First-principles data

Crystal & Case & Method & Remark & 0 K bond dissociation energy [eV] \\
\hline
gas-phase dissociation InBr3(NCMe) → InBr3 + MeCN & NCMe: acetonitrile & B2GP-PLYP-D3(BJ)//ωB97X-D3(BJ) & not checked against measurements & 0.89 \\
MoO$_2$ + NH$_2$ dissociation channel of the isolated MoO$_2$(NH$_2$) molecule & - & B2GP-PLYP-D3(BJ)//ωB97X-D3(BJ) & not checked against measurements & 4.23 \\
dissociation of TiOCl into TiO and Cl in the gas phase & - & PBE0-D3(BJ)//ωB97X-D3(BJ) & not checked against measurements & 4.52 \\
gas-phase dissociation TaF5(NCMe) → TaF5 + MeCN & NCMe: acetonitrile & ωB97M-V//ωB97X-D3(BJ) & not checked against measurements & 0.99 \\
the gas-phase dissociation GaH3(OMe2) → GaH2(OMe2) + H & - & CCSD(T)//ωB97X-D3(BJ) & not checked against measurements & 3.56 \\
gas-phase dissociation MoCl(NMe2) → Mo(NMe2) + Cl & - & ωB97M-V//ωB97X-D3(BJ) & not checked against measurements & 4.59 \\
the gas-phase dissociation NiCl2(cod) → NiCl(cod) + Cl & cod: 1,5-cyclooctadiene & ωB97M-V//ωB97X-D3(BJ) & not checked against measurements; the double hybrid and the other functionals disagree & 2.75 \\
gas-phase dissociation Hf(OMe)4 → Hf(OMe)3 + OCH3 & - & ωB97M-V//ωB97X-D3(BJ) & not checked against measurements & 5.08 \\
dissociation of BCl$_2$Br into BCl$_2$ and Br in the gas phase & - & ωB97M-V//ωB97X-D3(BJ) & not checked against measurements & 4.28 \\
gas-phase dissociation AlCl3(PMe3) → AlCl2(PMe3) + Cl & - & B2GP-PLYP-D3(BJ)//ωB97X-D3(BJ) & not checked against measurements & 5.28 \\
dissociation of PF$_2$Cl into PF$_2$ and Cl in the gas phase & - & CCSD(T)//ωB97X-D3(BJ) & not checked against measurements & 3.66 \\
gas-phase dissociation ZnCl(dmp) → Zn(dmp) + Cl & dmp: 3-dimethylaminopropyl & B2GP-PLYP-D3(BJ)//ωB97X-D3(BJ) & not checked against measurements & 4.88 \\